formula & system & functional & remark & result \\
\hline
Sb in place of one Al atom 4.2 Å below the Al/Ru-terminated RuAl(110) surface & - & BEEF-vdW on rescaled rev-vdW-DF2 geometries & the same calculation in rev-vdW-DF2 missed its lab check on pure metals & substitutional impurity formation energy (μ_Sb set by gaseous SbH3 minus 3/2 H2, μ_Al by bulk solid Al) -0.24 eV \\
single Ag-for-Mo substitution 2.4 Å deep in the Si-terminated (10-11) slab of hexagonal MoSi2 & - & r2SCAN+rVV10 on rescaled rev-vdW-DF2 geometries & the same calculation in rev-vdW-DF2 missed its lab check on pure metals; metastable, as a structure with a displaced host atom lies lower & substitution energy of Ag for Mo relative to bulk Ag and bulk Mo 3.04 eV; seg. energy (ref. like site at depth 4.6 Å, negative favors this site) -0.67 eV \\
one palladium atom incorporated on the nickel sublattice of NiSi at 5.0 Å below the Ni/Si-terminated (010) face & b < a < c setting & RPBE on rescaled rev-vdW-DF2 geometries & the same calculation in rev-vdW-DF2 missed its lab check on pure metals & E_sub (Pd from Pd(s), Ni to FM Ni(s)) 0.21 eV \\
Sc in place of one Co atom 4.3 Å below the Co/Si-terminated CoSi(100) surface & - & BEEF-vdW on rescaled rev-vdW-DF2 geometries & the same calculation in rev-vdW-DF2 missed its lab check on pure metals; the clean slab may be magnetic & E_sub (Sc from Sc(s), Co to FM Co(s)) 2.07 eV \\
one molybdenum atom incorporated on the silicon sublattice of TiSi at 0.7 Å below the Si/Ti-terminated (210) face & cell axes ordered b < c < a & r2SCAN+rVV10 on rescaled rev-vdW-DF2 geometries & the same calculation in rev-vdW-DF2 missed its lab check on pure metals & substitution energy of Mo for Si relative to bulk Mo and bulk Si 2.76 eV; seg. energy (ref. like site at depth 5.0 Å, negative favors this site) -0.24 eV \\
substitutional Ge on the Ru site in amorphous Ru50Ti50 & average over sites & PBEsol on r2SCAN geometries & not checked against measurements; a learned potential made the glass & formation energy of the substitutional atom, bulk Ge and Ru references -0.76 eV \\
one arsenic atom incorporated on the aluminum sublattice in the outermost plane of the aluminum-terminated (100) face of NiAl & - & BEEF-vdW on rescaled rev-vdW-DF2 geometries & the same calculation in rev-vdW-DF2 missed its lab check on pure metals; the clean slab may be magnetic; metastable, as the impurity lies lower away from the site & substitutional impurity formation energy (μ_As set by gaseous AsH3 minus 3/2 H2, μ_Al by bulk solid Al) -0.82 eV \\
substitutional Sc at a site 1.4 Å below the Mo(100) surface & - & r2SCAN+rVV10 on rescaled rev-vdW-DF2 geometries & the same calculation in rev-vdW-DF2 missed its lab check on pure metals & substitution energy of Sc for Mo relative to bulk Sc and bulk Mo 0.35 eV; seg. energy (ref. like site at depth 4.6 Å, negative favors this site) -0.14 eV \\
substitutional Ta on the W site in amorphous W36Si14N50 & average over sites & RPBE on r2SCAN geometries & not checked against measurements; a learned potential made the glass & formation energy of the substitutional atom, bulk Ta and W references -1.18 eV \\
Ir in place of one Al atom 2.2 Å below the Al/Ir-terminated IrAl(110) surface & - & RPBE on rescaled rev-vdW-DF2 geometries & the same calculation in rev-vdW-DF2 missed its lab check on pure metals & substitution energy of Ir for Al relative to bulk Ir and bulk Al 3.38 eV; seg. energy (ref. like site at depth 4.4 Å, negative favors this site) -0.50 eV \\
substitutional Pt on the Ta site in amorphous Ru50Ta50 & average over sites & RPBE on r2SCAN geometries & not checked against measurements; a learned potential made the glass; only 2 sites gave a value & formation energy of the substitutional atom, bulk Pt and Ta references -0.34 eV \\
Si-terminated C49-TiSi2(021) with Hf in place of one Si atom in the top plane & lattice constants in the order a < c < b & rev-vdW-DF2 & this method missed its lab check on pure metals; the real surface would probably be partly covered by its own adatoms; metastable, as the impurity lies lower away from the site & substitution energy of Hf for Si relative to bulk Hf and bulk Si 0.94 eV; seg. energy (ref. like site at depth 5.4 Å, negative favors this site) -0.34 eV \\
Rh in place of one Ta atom 0.6 Å below the N-terminated ε-TaN(10-11) surface & - & RPBE on rescaled rev-vdW-DF2 geometries & the same calculation in rev-vdW-DF2 missed its lab check on pure metals & substitution energy of Rh for Ta relative to bulk Rh and bulk Ta 1.38 eV \\
substitutional Pt on the Ta site in amorphous Ni50Ta50 & average over sites & PBEsol on r2SCAN geometries & not checked against measurements; a learned potential made the glass; only 2 sites gave a value & formation energy of the substitutional atom, bulk Pt and Ta references -1.19 eV \\
Al/Co-terminated CoAl(110) with one outermost Al atom replaced by Rh & - & BEEF-vdW on rescaled rev-vdW-DF2 geometries & the same calculation in rev-vdW-DF2 missed its lab check on pure metals & substitution energy of Rh for Al relative to bulk Rh and bulk Al 1.57 eV; seg. energy (ref. like site at depth 4.1 Å, negative favors this site) -0.61 eV \\
substitutional Sb on the Pd site in amorphous Pd80Si20 & average over sites & r2SCAN & not checked against measurements; a learned potential made the glass & formation energy of the substitutional atom, bulk Sb and Pd references 0.45 eV \\